rev-vdW-DF2 gives MnAsS4 (C2/m) (spins parallel) a largest on-site spin moment of 2.342 μB, a density of states N(E) averaged over approximately EF ± 0.4 eV of 0.306 states/eV per atom and an electron spin polarization in an energy window around EF of -39.72 %.

HSE06+D3 predicts that Bi2S2ICl (P3m1) has a density of 5.734 g/cm³, a mean distance to the closest neighbouring atom of 2.834 Å, a lattice parameter along the a axis of 4.086 Å, a lattice parameter c of 25.82 Å and an average S-site bond length (3 nearest neighbors) of 2.721 Å.